Simulation summary

(110) CuI surface, reaction Cu* + I* → Cu vacancy + CuI(g) at a top Cu atom (originally bonded to 3 I), 1.52 nm^2 surface supercell by rev-vdW-DF2//r2SCAN+rVV10 (remark: not checked against measurements; includes a rearrangement of the surface; the vacancy's form may be peculiar to r2SCAN+rVV10) -> ΔE_des of the etch product 3.17 eV